First-principles data

Crystal	Symmetry	Functional	Formation energy from the elements [eV/atom]
LiFe2P2	I4/mmm	GGA-PBE	-0.6
LaMg2Ga2	I4/mmm	r²SCAN	-0.5
MoBeSi	P4/nmm	r²SCAN	-0.1
AgCd2AlSe4	I-42m	r2SCAN+rVV10	-0.7
Mg3CdO4	Cmmm	HSE	-2.3
PbZnO2	P4mm	r²SCAN	-1.2
CsRh2PbBi	I4mm	r²SCAN	-0.3
CaMgCd4	F-43m	GGA-PBEsol	-0.2